formula  space group  theory  remark  alloy formation enthalpy from the R3m parent compounds CdHg$_3$SeTe$_3$ and CdZn$_3$SeTe$_3$ [meV per atom]
monoclinic ordered Cd$_{0.25}$Zn$_{0.25}$Hg$_{0.5}$Se$_{0.25}$Te$_{0.75}$  Cm  DFT (LDA)  doubtful: it includes the strain energy of another functional's geometry  3.503